## adsorbed (CH3)3CN on Mo(321)
rev-vdW-DF2 results
shortest adsorbate-to-substrate N–Mo bond distance: 2.06 Å
longest C–C bond in the adsorbed species: 1.54 Å
intra-adsorbate C–N bond length: 1.49 Å

## MgCu2-type W2Zr, r2SCAN-optimized geometry
r²SCAN + Boltzmann transport with a constant relaxation time results
remark: this method missed its lab check on Hall coefficients for a constant mean free path; the mean Hall coefficient's sign depends on the scattering that is assumed
normal Hall coefficient at 295 K (low field, negative for n-type conduction): 0.956 ×10⁻¹⁰ m³/C

## cubic BAs in F-43m, interstitial nickel, charge q = 0, n_def = 1×10²⁰ cm⁻³
HSE06 (partly with r²SCAN force constants) + T-matrix and Boltzmann transport results
remark: the same calculation in r2SCAN missed its lab check
phonon thermal conductivity at 300 K with mean free paths limited to 20 nm by boundary scattering: 22.0 W/m-K
phonon thermal conductivity at 300 K with mean free paths limited to 100 nm by boundary scattering: 70.3 W/m-K
phonon thermal conductivity at 300 K with mean free paths limited to 1000 nm by boundary scattering: 158 W/m-K

## free pair of neutral osmium and lead atoms, collision treated classically, repulsive wall only, lowest state found, as a function of relative translational energy
scalar-relativistic MP2 results
remark: not checked against measurements
MTCS at 100 eV: 5.98 Å²
MTCS at 300 eV: 3.98 Å²

## Si–Si bond-breaking reaction between HF2⁻ and SiH2(OH)-Si(GeH3)3, a cluster model for SiGe, in water, 3 additional explicit water molecules, 1 M etchant, associative mechanism
LC-ωPBE-D3(BJ)/SMD//B3LYP-D4 results
remark: this method missed its lab check
G(product complex) − G(separated reactants) at 25 °C: -73.3 kJ mol⁻¹

## GaAs, niobium replacing gallium, 1×10^20 uncharged defects per cm³, each with 2 unpaired electrons
PBEsol (partly with r²SCAN force constants) + T-matrix and Boltzmann transport results
remark: the same calculation in r2SCAN missed its lab check; leaves out scattering by the defect's spin or reorientation; from a small supercell, whose images affect the defect strongly
phonon thermal conductivity at 300 K with mean free paths limited to 20 nm by boundary scattering: 5.19 W/m-K
phonon thermal conductivity at 300 K with mean free paths limited to 100 nm by boundary scattering: 10.1 W/m-K
phonon thermal conductivity at 300 K with mean free paths limited to 1000 nm by boundary scattering: 17.7 W/m-K

## gaseous Ga(acac), name: (acetylacetonato)gallium
binary-encounter-Bethe (BEB) theory on Hartree-Fock orbitals with an ωB97M-V threshold results
remark: not checked against measurements
total electron-impact ionization cross section Q_ion(70 eV): 16.3 Å²
total electron-impact ionization cross section Q_ion(100 eV): 16.2 Å²
total electron-impact ionization cross section Q_ion(200 eV): 13.4 Å²
total electron-impact ionization cross section Q_ion(500 eV): 8.22 Å²
total electron-impact ionization cross section Q_ion(1000 eV): 5.12 Å²

## amorphous InGaZnO4, Zn atom (bonded to 4 O; 3.67 Å from the defect) at an O vacancy (charge +2; the missing O was bonded to 2 In and 2 Zn; nearest metals Zn at 2.2 Å, In at 2.4 Å, In at 2.4 Å, Ga at 3.0 Å and Zn at 3.5 Å)
r²SCAN results
remark: such values missed their lab check; a learned potential made the glass; includes a lasting rearrangement of the glass; the sign means little, as η is near 1
⁶⁷Zn NMR quadrupolar coupling parameter C_Q: 9.2 MHz
asymmetry parameter η of the electric field gradient tensor: 1

## reaction WCp2* + O* → W(cyclo[CCHCHCHCH])(Cp)* + OH* on W(110)
optB88-vdW//rev-vdW-DF2 results
remark: the same calculation in rev-vdW-DF2 missed its lab check
activation barrier from reactants adsorbed at infinite separation: 1.65 eV

## Ni2CaSi2 in I4/mmm
RPBE + Boltzmann transport results
remark: the same calculation in r2SCAN missed its lab check
electron mean free path λ along a at 295 K, from the ρλ product and the phonon-limited resistivity: 6.32 nm
EMFP at 295 K, ∥ c (ρλ product / phonon-limited resistivity): 8.97 nm
current-weighted electron MFP along a at 295 K: 6.92 nm
current-weighted electron mean free path along the c axis at 295 K: 9.43 nm

## gaseous SnMe3(SiCl3), name: trimethyl(trichlorosilyl)tin
B2GP-PLYP-D3(BJ)//ωB97X-D3(BJ) results
remark: not checked against measurements
IE_v: 9.33 eV
adiabatic ionization potential: 8.53 eV
adiabatic EA: 0.48 eV
vertical detachment energy (VDE) of the anion: 1.89 eV

## gaseous HfCl, name: hafnium monochloride
binary-encounter-Bethe (BEB) theory on Hartree-Fock orbitals with an ωB97M-V threshold results
remark: not checked against measurements; its ionization threshold is unsure; Hartree-Fock's electronic state may differ from DFT's
total electron-impact ionization cross section Q_ion(8 eV): 0.284 Å²
total electron-impact ionization cross section Q_ion(10 eV): 1.25 Å²
total electron-impact ionization cross section Q_ion(12 eV): 2.13 Å²
total electron-impact ionization cross section Q_ion(15 eV): 3.60 Å²
total electron-impact ionization cross section Q_ion(20 eV): 5.72 Å²
total electron-impact ionization cross section Q_ion(30 eV): 7.85 Å²

## the gas-phase dissociative electron attachment e⁻ + Sn(OtBu) → Sn + OtBu⁻
B2GP-PLYP-D3(BJ)//ωB97X-D3(BJ) results
remark: not checked against measurements; an atom's spin-orbit lowering may be too small
0 K thermochemical threshold energy: 1.52 eV

## an isolated pair of neutral Au and Pb atoms, lowest electronic state found, head-on collision, by centre-of-mass energy
scalar-relativistic r²SCAN results
remark: not checked against measurements; lacks spin-orbit coupling, which matters here
minimum internuclear distance at a collision energy of 1 eV: 2.036 Å
minimum internuclear distance at a collision energy of 3 eV: 1.956 Å
minimum internuclear distance at a collision energy of 10 eV: 1.796 Å
minimum internuclear distance at a collision energy of 30 eV: 1.589 Å
minimum internuclear distance at a collision energy of 100 eV: 1.321 Å

## peroxide state of self-trapped holes (charge +2) in amorphous In-Ga oxide with cation ratio In:Ga = 1:1, on atoms at most a few Å from an O site at the VB maximum, starting bond distances to Ga/In/In = 1.88/2.06/2.08 Å
HISS results
remark: a learned potential made the glass; not checked against measurements, and a related check on crystals missed; a single hole may be bound too weakly; one site in one model
correlation energy U: -0.21 eV

## the gas-phase dissociative electron attachment e⁻ + WF3(NH2) → WF3⁻ + NH2
ωB97M-V//ωB97X-D3(BJ) results
remark: not checked against measurements
0 K thermochemical threshold energy: 2.55 eV

## gas-phase release of a singly charged oxygen cation from WOBr2⁺ to form WBr2
ωB97M-V//ωB97X-D3(BJ) results
remark: not checked against measurements
ΔE_diss(0 K): 12.73 eV

## Ca and Si co-doped wurtzite AlN (16.7% and 16.7% of cation sites, respectively), (0001)-oriented film at 0% biaxial strain, single Al32Ca8Si8N48 special quasirandom structure, monodomain
GGA-PBEsol results
remark: not checked against measurements
stiffness coefficient C11: 294 GPa
stiffness coefficient C12: 125 GPa
stiffness coefficient C13: 101 GPa
stiffness coefficient C33: 276 GPa
stiffness coefficient C44: 85 GPa

## Si2N2O in Cmc21, B on Si's site next to interstitial H, charge 0, C1 symmetry
PBEsol at r²SCAN's lattice results
bond length r(H–O) in the defect centre: 0.974 Å
H···A distance (A = nearest acceptor faced by the defect H, here N): 2.435 Å
⟨d(B–N)⟩ over 3 N neighbors of the defect B: 1.487 Å

## amorphous ZrO2, one He atom, at one cell's bottleneck, in a ring of 3 Zr and 3 O atoms, centred 1.29 Å from the nearest atom of the undisturbed glass, closest contact He to O 1.98 Å, at the transition state
r²SCAN+rVV10 results
remark: a learned potential made the glass; bonds of the glass change
Bader charge on He: -0.05 e
Δr_max of the host atoms: 0.84 Å
deformation energy of the glass: 0.84 eV

## an isolated pair of neutral Se and Tl atoms, lowest electronic state found, classical scattering by the repulsive part of the potential, Se striking Tl at rest, by laboratory energy
scalar-relativistic r²SCAN results
remark: not checked against measurements
Sn at 139 eV: 281 eV Å²
Sn at 416 eV: 550 eV Å²
Sn at 1386 eV: 1050 eV Å²
Sn at 4159 eV: 1730 eV Å²

## monolayer of HfSe2 stacked on an identically oriented ZrSe2 monolayer in the AbC BcA arrangement, anion positions in capital letters, lowest plane first, strained to remove the lattice mismatch
optB86b-vdW results
remark: not checked against measurements
absolute VBM position (referenced to the vacuum above): -5.608 eV
vacuum-aligned CBM (top-side vacuum reference): -5.334 eV

## NH2/NH-terminated β-Si3N4(0001) (6.0 NH2/nm², 6.0 NH/nm²), etch step (*N)2(*NH)SnF + H2O(g) → (*N)2SnF(OH)···*NH2 (H2O adding across the Sn-N back bond (to *NH); Sn in place of the reacting Si atom), 1.50 nm² surface cell
r²SCAN+rVV10 results
Sn-O distance at the transition state (a bond that the reaction forms): 2.20 Å
N-H distance at the transition state (a bond that the reaction forms): 1.39 Å
scissile O–H bond length in the transition structure: 1.14 Å
lower bound on the imaginary frequency of the transition state: 820 1/cm

## gas-phase dissociative ionization e⁻ + Te(OMe) → Te + OCH3⁺ (rearranged) + 2 e⁻
B2GP-PLYP-D3(BJ)//ωB97X-D3(BJ) results
remark: not checked against measurements
0 K thermochemical threshold energy: 9.30 eV

## a free-standing (100) film of 6 cation layers cut from non-polar orthorhombic (Pbcn) Hf0.5Zr0.5O2, indexed on a 4.9 × 5.7 × 5.2 Å cell, Hf and Zr in alternate planes, at +3% biaxial strain, bare
r²SCAN+rVV10 results
remark: not checked against measurements
average bond length in cation layer 1 from the surface (averaged over both surfaces): 2.015 Å
average bond length in cation layer 2 from the surface (averaged over both surfaces): 2.097 Å
average bond length in cation layer 3 from the surface (averaged over both surfaces): 2.100 Å

## solution-phase Ge–H scission by HF (germanium model cluster GeH(GeH3)2–H, water as solvent), no further explicit waters, etchant at 1 mol/L, direct path with no adduct
B3LYP-D4/C-PCM results
remark: this method missed its lab check; ωB97M-V's barriers for Ge and SiGe are far above those from measured etch rates
Gibbs free energy at 25 °C of the upper point relative to the lower point (points taken from the ωB97M-V barrier): 162.4 kJ mol⁻¹

## bare TiN(100) surface, N atom (bonded to 2 C and Si) of intact adsorbed SiH(NMe2)3, θ = 0.86 nm⁻²
r²SCAN on r²SCAN+rVV10 geometries results
ground-state Bader charge of N: -1.52 e

## α-cristobalite SiO2(101) surface with a single-silanol density of 4.9 nm⁻², reaction O-H* + SiMe3(OMe) + MeNH2 → O-SiMe3* + MeOH + MeNH2 (first ligand exchange), 1.63 nm² surface cell
RPBE//r²SCAN+rVV10 results
remark: r2SCAN+rVV10 missed its lab check on barriers; the saddle may be that of another motion
energy barrier measured from the adsorbed state: 1.56 eV
ETS relative to separated reactants: 1.23 eV
reverse activation barrier measured from the adsorbed final state: 1.40 eV
max(Ej − Ei) over all states i and later states j of the reaction path, including the desorbed state: 1.56 eV

## Cl-loss channel forming RhF2⁻ in DEA to gaseous RhF2Cl
PBE0-D3(BJ)//ωB97X-D3(BJ) results
remark: not checked against measurements
0 K thermochemical threshold energy: -0.33 eV

## reaction SiH2(OH)-SiH3 + H2O (Si-Si cleavage, aqueous, Si cluster model), direct pathway with no adduct intermediate, in pure water, 3 extra water molecules treated explicitly
DLPNO-CCSD(T)/CBS//B3LYP-D4 plus ωB97M-V/SMD solvation results
remark: this method missed its lab check; the change with temperature is unreliable
log10 of the Eyring rate constant per bond (s⁻¹) in pure water at 80 °C: -5.2
log10 of the Eyring rate constant per bond (s⁻¹) in pure water at 160 °C: -3.3

## zincblende Si0.5Ge0.5, copper replacing silicon, an ordered alloy, charge 0, spin 1/2, about Cs symmetry, nucleus: Ge with 4 Si at 2.40 to 2.41 Å, 3.95 Å from the atom with the most spin
HSE results
remark: not the lowest state that a search found; not HSE06's ground state; probably depends on the cell's size; a mean over unlike nuclei or directions; sensitive to the k-mesh; rough, as it's sensitive to the k-mesh; the isotropic part lacks core polarization
⁷³Ge A-tensor principal component with the smallest absolute value: -3.81 MHz
principal HFCC A(⁷³Ge), intermediate in magnitude: -4.02 MHz
principal component of A(⁷³Ge) with the largest absolute value: -10.2 MHz

## AlNi in Pm-3m, iron replacing aluminum
RPBE + defect scattering theory results
remark: not checked against measurements; the functionals differ widely
Δρ0/c in the dilute limit: 5.22 μΩ cm per at.%